PBE0@PBE gives the (11-20) rhombohedral ordered Mg0.5Zn0.5O surface (space group #160) (slab thickness = 9.8 Å) an E_vac − E_VBM of 7.41 eV.
PBE+D3(BJ) gives trigonal SbI3 a static relative permittivity of 16.1. In the lab, it shows a static permittivity of 9.1 (at 375 MHz).
SevenNet-l3i5 (machine-learned potential) gives tetragonal Ta2Mo2CN (space group #119) an elastic tensor component C44 of 64.32 GPa, a Poisson's ratio (Hill) of 0.338, a polycrystalline longitudinal elastic wave velocity vl of 5.212 km s⁻¹, a polycrystalline shear wave velocity of 2.577 km s⁻¹ and a θD^el of 365.7 K.
PBE predicts that the (11-20) trigonal CoAuAl3 surface (space group #156) (slab thickness = 4.1 Å) (remark: doubtful: it includes the strain energy of another functional's geometry) has a surface energy σ of 1.51 J/m^2.
AM05 predicts that a substitutional Sr impurity at the K site (Sr_{K}) in tetragonal ordered Rb0.5K0.5Cl (space group #123) (1 out of 8) has a substitution energy E_sub of 1.17 eV.
HSE06@PBE gives trigonal Cd2ZnTe3 (space group #156) a theoretical largest Eg near the Fermi energy of 1.327 eV and a theoretical energy gap between occupied and unoccupied states of 1.327 eV.
r2SCAN gives the (001) orthorhombic MnAs surface (space group #62) (slab thickness = 11.9 Å) (remark: doubtful: it includes the strain energy of another functional's geometry) a surface energy σ of 0.77 J/m^2.
PBEsol predicts that tetragonal CoAl6 (space group #139) has a unit-cell parameter a of 2.789 Å and a length of lattice vector c of 26.58 Å.
GLLB-SC gives Mo2S3Te (space group Cm) a directionally averaged hole effective mass (harmonic mean) of 1.029 m_e.
PBE predicts that the (110) orthorhombic SiCO4 surface (space group #20) (slab thickness = 4.5 Å) has a surface energy σ of 0.42 J/m^2.
PBEsol predicts that a neutral Hf vacancy in HfNbCN (space group R3m) (28-atom cell) has a density of states N(E) averaged over approximately EF ± 0.4 eV of 0.256 states/eV per atom.
PBE predicts that the neutral F vacancy (V_{F}) (2-fold site) in orthorhombic ordered Mg0.5Hg0.5F2 (space group #65) (24-atom supercell at -0.8% (100) epitaxial strain, {110} in tetragonal indexing) (remark: doubtful) has a total magnetization of the cell of 0.102 Bohr magnetons and a largest local magnetic moment (spin contribution) of 0.035 Bohr magnetons.
PBEsol gives the (110) cubic BAs surface (slab thickness = 16.9 Å) a surface energy σ of 1.70 J/m^2.
PBEsol gives L12 Fe3Pt (space group Pm-3m) a unit-cell parameter a of 3.672 Å. Measurements on it find a = 3.727 Å (Cu3Au type (L1_2)).
r2SCAN+D4 gives trigonal ordered CdS0.5Se0.5 (space group #156) a theoretical minimum direct energy gap of 1.129 eV.
PBE gives monoclinic Co6Pd (space group #12) a formation enthalpy of 0.06 eV/atom.